DFT results

## Cu (Fm-3m)
PBE results
density of states within about 0.4 eV of the Fermi level: 0.302 states/eV per atom
highest zone-centre vibration of the computed cell: 238.1 cm⁻¹

## ZnMg2O3 (P-3m1), under biaxial strain of -0.5% in the (11-20) plane
HSE06@PBE results
calculated smallest direct gap: 5.140 eV

## MgSnN2 (R3m)
AM05 results
elastic constant C44: 41.93 GPa
Poisson's ratio (Hill average): 0.303
longitudinal speed of sound in a polycrystal: 6.086 km/s
transverse speed of sound in a polycrystal: 3.236 km/s
elastic Debye temperature: 441.7 K

## Pt2PdNiGe4 (Pm), at 6 GPa
PBE results
volume: 15.4 Å³/atom